Simulation summary

With PBEsol ΔSCF on r²SCAN+rVV10 geometries, we obtain for a surface As atom (bonded to 3 Ga, and to Zr of the adsorbate; 0.1 Å below the adsorbate-free surface's top heavy atom) beside intact adsorbed ZrCp(NMe2)3 on pristine GaAs (110) facet (coverage 0.74 × 10¹⁴ cm⁻²) (remark: its lab check passed, but had no case like this) an As 3d5/2 relative binding energy (substrate line set to zero) of -0.33 eV. Calculations on the reaction Ga* + 3 F* + 2 Hacac(g) → Ga vacancy + GaF(acac)2(g) + 2 HF(g) at a top Ga atom (originally bonded to 6 F) on hexacoordinate site on the (01-12) face of GaF3 (lateral cell area of 2.01 nm²) with r²SCAN+rVV10 (remark: this method missed its lab check on which materials etch) yield an overall reaction energy, normalized per atom removed of 3.54 eV.